{"compound": "BaPd4BiP2", "space_group": "P4/mmm", "system": "neutral Pd vacancy, 32-atom cell", "method": "DFT (r2SCAN)", "largest shift of a host atom [Å]": 0.331}
{"compound": "monoclinic Ag5BiTe6", "space_group": "C2/m", "system": "neutral tellurium self-interstitial (Te_i), 36-atom simulation cell", "method": "DFT (r2SCAN)", "largest shift of a host atom [Å]": 3.026}
{"compound": "SrCa4Ag2", "space_group": "P21/m", "system": "neutral Ca vacancy (3-fold site), 28-atom cell", "method": "DFT (r2SCAN)", "largest shift of a host atom [Å]": 0.577}
{"compound": "Ag2Cr3TaS8", "space_group": "P2/m", "system": "neutral H interstitial, 28-atom cell", "method": "DFT (r2SCAN)", "remark": "not the ground state", "largest shift of a host atom [Å]": 0.005}
{"compound": "tetragonal ordered GaAs0.8Sb0.2", "space_group": "I-4m2", "system": "neutral copper interstitial (Cu_i), 30-atom simulation cell", "method": "DFT (r2SCAN)", "largest shift of a host atom [Å]": 0.054}
{"compound": "CaMn2NAs", "space_group": "Cmcm", "system": "neutral B interstitial, 30-atom cell", "method": "DFT (r2SCAN)", "largest shift of a host atom [Å]": 0.194}
{"compound": "monoclinic Cu2Ti3O8", "space_group": "C2/m", "system": "neutral lithium interstitial (Li_i), 26-atom simulation cell", "method": "DFT (r2SCAN)", "remark": "not the ground state", "largest shift of a host atom [Å]": 0.254}
{"compound": "W2S3Se", "space_group": "Imm2", "system": "neutral H interstitial, 24-atom cell", "method": "r2SCAN+D3(BJ)", "largest shift of a host atom [Å]": 0.112}
{"compound": "rhombohedral Hf2InN", "space_group": "R3m", "system": "neutral nitrogen self-interstitial (N_i), 28-atom simulation cell", "method": "DFT (r2SCAN)", "largest shift of a host atom [Å]": 0.124}
{"compound": "monoclinic Y2FeC2", "space_group": "C2/m", "system": "neutral carbon vacancy (VC) (next to 2 Fe), 30-atom simulation cell", "method": "DFT (r2SCAN)", "largest shift of a host atom [Å]": 0.211}
{"compound": "rhombohedral GeSb2Se4", "space_group": "R3m", "system": "neutral antimony self-interstitial (Sb_i), 28-atom simulation cell", "method": "rev-vdW-DF2", "largest shift of a host atom [Å]": 2.388}
{"compound": "orthorhombic Hf5In3", "space_group": "Cmmm", "system": "neutral boron interstitial (B_i), 32-atom simulation cell", "method": "DFT (r2SCAN)", "largest shift of a host atom [Å]": 0.125}